Computed values

crystal  space group  system  method  remark  result
Nb5Te4 (niobium telluride)  I4/m, no. 87  substitutional Cd impurity at the Nb site (Cd_Nb) (12-fold site), substitution level 1/15  r2SCAN+SOC  -  density of states within about 0.4 eV of the Fermi level 0.650 states/eV per atom
RhCoZnSn  F-43m  -  DFT-LDA  -  density of states within about 0.4 eV of the Fermi level 0.608 states/eV per atom; largest spin moment on one atom 0.000 μB
NbNi5 intermetallic  F-43m, no. 216  neutral Ni-on-Nb antisite (Ni_Nb), niobium-rich, 24 atoms/cell  DFT (r2SCAN)  -  formation energy 3.31 eV
Pb7HgTe8 (lead mercury telluride)  Pmmm, no. 47  substitutional Bi impurity at the Te site (Bi_Te) (site 1 of 5), substitution level 1/16  r2SCAN+rVV10  -  substitution energy 1.60 eV
LiCrSe2 (lithium chromium selenide)  P-3m1, no. 164  -  MS0  -  net magnetic moment 0.75 μB per atom
Cd4ZnS4Te (11-20)  R3m, no. 160  slab thickness = 4.1 Å  r2SCAN+D3(BJ)  -  electron affinity 3.51 eV
PbHgSSe  P3m1, no. 156  -  DFT (PBEsol)  -  bulk modulus 49 GPa
Ca3CuIn3Si2 (calcium copper indium silicide)  P-62m, no. 189  (10-10) slab, slab thickness = 12.5 Å  DFT (PBEsol)  -  computed band gap 0.00 eV
LaPdGa intermetallic  P-6m2, no. 187  neutral vacant La site (Va_La), 36 atoms/cell  HSE12s  -  density of states within about 0.4 eV of the Fermi level 0.660 states/eV per atom
SnGeSi4  P3m1, no. 156  substitutional Mg impurity at the Sn site (Mg_Sn) (next to 1 Ge and 3 Si), substitution level 1/6  DFT (r2SCAN)  -  substitution energy 1.10 eV
RbCuCl3  I4/mcm  (100) surface, 3.5 Å film  DFT (PBEsol)  -  surface energy 0.13 J/m²
YbNi2Si2  I4/mmm  neutral Yb vacancy, 25-atom cell  hybrid DFT (HSE06)  -  density of states within about 0.4 eV of the Fermi level 0.503 states/eV per atom
InPd4Sb3 (indium palladium antimonide)  Imm2, no. 44  (010) slab, slab thickness = 11.2 Å  DFT (r2SCAN)  -  mean distance to the nearest neighbour 2.676 Å; shortest distance between two atoms 2.594 Å
CaSn2S5 (calcium tin sulfide)  Pmmn, no. 59  2D sheet, number of layers: 2  r2SCAN+D3(BJ)  -  electron affinity 4.89 eV
Mg2Zn4S5Se  Cm, no. 8  neutral vacant S site (Va_S) (site 1 of 5), 36 atoms/cell  DD-RSH-CAM  doubtful: the step to a band edge, which was taken from another method's bands, may not hold here  computed widest gap near the Fermi level 3.886 eV; computed gap between filled and empty levels 3.886 eV
La8SbPTe6  C2/m, no. 12  -  TM  doubtful: it includes the strain energy of another functional's geometry  formation energy -1.63 eV per atom
Rh4NiSi2 (rhodium nickel silicide)  R-3m, no. 166  (0001) slab, slab thickness = 13.1 Å  r2SCAN+rVV10  -  net magnetic moment 0.21 μB per atom
Be2Zn3SSe4  I-4m2, no. 119  neutral interstitial Be (Be_i), 50-site supercell, all Δμ = 0 relative to the elemental phases  hybrid DFT (HSE06)  -  formation energy 3.40 eV
Li4SSe  P4/mmm  (101) surface, 13.4 Å film  vdW-DF2  -  electron affinity 1.89 eV
BaSr2Zn intermetallic  P4mm, no. 99  neutral Ba-on-Sr antisite (Ba_Sr) (12-fold site), 32 atoms/cell  HISS  -  density of states within about 0.4 eV of the Fermi level 0.880 states/eV per atom
Ca6Mg2O  Fm-3m  (111) surface, 5.8 Å film  HISS  doubtful: it includes the strain energy of another functional's geometry  surface energy 0.60 J/m²
Fe5Co4Ni  P4/m  (101) surface, 10.3 Å film  DFT (PBEsol)  -  surface energy 2.85 J/m²
MgHg4Zn3S8 (magnesium mercury zinc sulfide)  P3m1, no. 156  neutral vacant Hg site (Va_Hg) (site 4 of 4), 48 atoms/cell  r2SCAN+rVV10  doubtful: the moment doesn't fit the electron count, so bands are partly filled on this k-mesh  net spin moment of the cell 0.512 μB; largest spin moment on one atom 0.158 μB
NiSbAs  Pmn21  (110) surface, 8.9 Å film  DFT-LDA  -  surface energy 0.80 J/m²